First-principles data

r²SCAN+rVV10 run on C6H12N2O4 [P21] finished: ΔEf = -0.5 eV per atom
r2SCAN meta-GGA run on LaCu4Sb3 [P4/mmm] finished: shortest Cu–Sb bond length = 2.59 Å, shortest La–Cu bond length = 3.49 Å
r2SCAN meta-GGA run on VFe6Rh [P4/mmm] finished: elastic stiffness C11 = 312 GPa, elastic stiffness C12 = 91.2 GPa, elastic stiffness C13 = 134 GPa, elastic stiffness C33 = 268 GPa, elastic stiffness C44 = 111 GPa, elastic stiffness C66 = 67.7 GPa
r2SCAN meta-GGA run on Cr6C2N [P-31m] finished: Bader volume averaged over Cr sites = 10.5 Å³, Bader volume averaged over C sites = 9.9 Å³, Bader volume averaged over N sites = 9.5 Å³
r2SCAN meta-GGA run on SrAg2PdF6 [P2_1/c] finished: mn* at 3° to the bc-plane normal = 5.8 m₀, electron mass parallel to the b-axis = 20 m₀, electron effective mass at 3° from the c axis = 27 m₀
r2SCAN meta-GGA run on MgMnSnS4 [Imma] finished: Pugh ratio (K/G) = 2.52, compressional wave velocity = 5.37 km/s, speed of sound (transverse waves) = 2.74 km/s, average sound velocity = 3.07 km/s, Debye temperature = 328 K, κph,min = 0.78 W/m-K
r2SCAN meta-GGA run on WMn5 [F-43m] finished: density of states at the Fermi level with spin-orbit coupling = 0.69 per eV per atom, cohesive energy including spin-orbit coupling = 3.81 eV per atom
r2SCAN meta-GGA run on Fe2NiAl [P4/mmm] finished: Bader volume averaged over Fe sites = 12.8 Å³, Bader volume averaged over Ni sites = 15.1 Å³, Bader volume averaged over Al sites = 6.7 Å³